DFT results

1. TiCuKSe$_3$ (space group Cmcm): PBE ρ 4.58 g cm⁻³, energy relative to competing phases -16 meV per atom, atomisation energy per atom 3.89 eV/atom, DOS at E$_F$ 0.17 per eV per atom
2. InCsH$_2$ (space group Cmcm): r2SCAN ρ 3.90 g cm⁻³, energy relative to competing phases -46 meV per atom, atomisation energy per atom 2.20 eV/atom
3. MoLu$_3$Sm$_3$Te$_2$ (space group P$\bar{6}$2m): r2SCAN ρ 8.81 g cm⁻³, energy relative to competing phases 30 meV per atom, DOS at E$_F$ 0.74 per eV per atom
4. Ti$_2$HfN$_3$Br$_3$ (space group Pmmn): r2SCAN+D3 ρ 5.35 g cm⁻³, energy relative to competing phases 29 meV per atom
5. TiCu$_3$LiS$_4$ (space group Fmm2): r2SCAN+rVV10 ρ 3.91 g cm⁻³, energy relative to competing phases 27 meV per atom, atomisation energy per atom 4.40 eV/atom
6. NiPa$_2$SbP (space group P6$_3$/mmc): r2SCAN ρ 10.46 g cm⁻³, atomisation energy per atom 5.54 eV/atom, DOS at E$_F$ 0.816 per eV per atom
7. CeNaS$_2$ (space group R$\bar{3}$m): PBE ρ 3.77 g cm⁻³, energy relative to competing phases -74 meV per atom, atomisation energy per atom 4.66 eV/atom
8. tetragonal CsN$_3$: r2SCAN ρ 3.33 g cm⁻³, energy relative to competing phases -12 meV per atom [lab value: density = 3.5 g/cm³ (approximate)]
9. CuLi$_2$ (space group Ibam): r2SCAN+rVV10 ρ 2.61 g cm⁻³, atomisation energy per atom 2.42 eV/atom, DOS at E$_F$ 0.375 per eV per atom
10. Zn$_5$Cu$_2$Pt (space group I4/mmm): r2SCAN ρ 10.20 g cm⁻³, atomisation energy per atom 2.86 eV/atom, DOS at E$_F$ 0.249 per eV per atom
11. Co$_2$K$_2$Te$_2$Cl (space group Cmmm): r2SCAN+rVV10 ρ 4.55 g cm⁻³, energy relative to competing phases 95 meV per atom, atomisation energy per atom 3.48 eV/atom
12. Pt$_6$CuLiO$_8$ (space group Pm$\bar{3}$): r2SCAN ρ 12.41 g cm⁻³, atomisation energy per atom 4.56 eV/atom, DOS at E$_F$ 0.19 per eV per atom
13. OsLaSr$_2$O$_6$ (space group P2$_1$): r2SCAN ρ 6.80 g cm⁻³, energy relative to competing phases 4 meV per atom, atomisation energy per atom 5.93 eV/atom
14. MoI3 (space group Pmmn): r2SCAN+D4 ρ 5.34 g cm⁻³
15. Bi$_2$O$_2$Te (space group I4/mmm): r2SCAN ρ 9.41 g cm⁻³, energy relative to competing phases -9 meV per atom, atomisation energy per atom 3.44 eV/atom
16. NbO2 (space group P21/c): r2SCAN+D4 ρ 5.93 g cm⁻³, energy relative to competing phases -44 meV per atom [lab value: NbO2 (I41/a): density = 5.9 g/cm³ (single crystal, 293 K)]
17. La$_3$Sr$_2$Sb$_3$As (space group P6$_3$/mcm): r2SCAN ρ 5.83 g cm⁻³, atomisation energy per atom 4.28 eV/atom, DOS at E$_F$ 0.686 per eV per atom
18. MnPtO4 (space group I41md): r2SCAN+U ρ 8.63 g cm⁻³, energy relative to competing phases 20 meV per atom
19. Mo$_2$FeO$_7$ (space group P$\bar{1}$): r2SCAN+U ρ 3.11 g cm⁻³
20. SrCaF4 (space group I41/amd): r2SCAN ρ 3.82 g cm⁻³, energy relative to competing phases 14 meV per atom, atomisation energy per atom 5.46 eV/atom
21. rock salt AgBr (space group Fm$\bar{3}$m): r2SCAN ρ 6.44 g cm⁻³, energy relative to competing phases -54 meV per atom, atomisation energy per atom 2.56 eV/atom [lab value: density = 6.47 g/cm³ (face centered cubic), cohesive energy = 2.55 eV per atom]
22. AlSi2O5F (space group P1): r2SCAN ρ 2.80 g cm⁻³, energy relative to competing phases 26 meV per atom, atomisation energy per atom 6.31 eV/atom
23. IrLaI (space group P$\bar{3}$m1): r2SCAN+rVV10 ρ 7.98 g cm⁻³, energy relative to competing phases -20 meV per atom, atomisation energy per atom 5.68 eV/atom, DOS at E$_F$ 0.23 per eV per atom
24. MoLi$_6$KO$_6$ (space group R$\bar{3}$m): r2SCAN ρ 3.30 g cm⁻³, energy relative to competing phases 28 meV per atom, atomisation energy per atom 4.44 eV/atom
25. Pa2VO6 (space group C2/m): r2SCAN ρ 9.08 g cm⁻³, atomisation energy per atom 7.30 eV/atom, DOS at E$_F$ 0.29 per eV per atom
26. NbNa$_3$O$_4$ (space group P2$_1$): r2SCAN ρ 3.23 g cm⁻³, energy relative to competing phases 77 meV per atom, atomisation energy per atom 4.99 eV/atom [lab value: NbNa3O4 (form A, monoclinic, C2/m): density = 3.84 g/cm³ (X-ray density, Z = 8, X-ray powder diffraction)]
27. Y$_2$B$_3$C$_2$ (space group Cmmm): r2SCAN ρ 4.59 g cm⁻³, energy relative to competing phases 3 meV per atom, atomisation energy per atom 6.61 eV/atom, DOS at E$_F$ 0.29 per eV per atom
28. NiFe$_3$As$_2$ (space group Pm): r2SCAN ρ 7.66 g cm⁻³, energy relative to competing phases 69 meV per atom, atomisation energy per atom 4.14 eV/atom, DOS at E$_F$ 0.39 per eV per atom
29. C38-type AlMnGe: LDA ρ 6.12 g cm⁻³, DOS at E$_F$ 0.77 per eV per atom [lab value: density = 5.65 g/cm³ (tetragonal)]
30. MoLa$_2$O$_6$ (space group Fm$\bar{3}$m): PBE ρ 6.54 g cm⁻³, energy relative to competing phases 323 meV per atom, atomisation energy per atom 6.35 eV/atom
31. CuFe$_3$K$_2$As$_4$ (space group C222): r2SCAN+rVV10 ρ 4.85 g cm⁻³, energy relative to competing phases -14 meV per atom, atomisation energy per atom 3.65 eV/atom, DOS at E$_F$ 0.33 per eV per atom
32. NbTiCoLiO$_6$ (space group R3): r2SCAN+U ρ 4.80 g cm⁻³, energy relative to competing phases 24 meV per atom